{"formula": "In2TeSe", "sg": "P-6m2", "case": "P-6m2 ordering, 0% unlike pairs", "xc": "r2SCAN+D3(BJ)", "electron effective mass m* [m₀]": 0.12}